{"formula": "Sr2Pb2Bi3Cl3", "sg": "Cm", "xc": "PET-MAD-S 1.6 (machine-learned potential)", "Debye temperature (elastic) [K]": 117.3}